Ru3Rh in Pm-3m, #221
functional: PBEsol
remark: doubtful
ΔH_mix from the Fm-3m end members Rh and Ru: -10.65 meV per atom

RuRh3 in Pm-3m, #221
functional: MACE-MPA-0 (machine-learned potential)
ΔH_mix from the Fm-3m end members Rh and Ru: 13.81 meV per atom